First-principles data

HSE06@PBE gives a 2D sheet of Ge5SnO6 a calculated energy band gap of 3.73 eV.

DFT (PBE) predicts that In2AlP2Sb [Imm2] has a calculated energy band gap of 0.34 eV.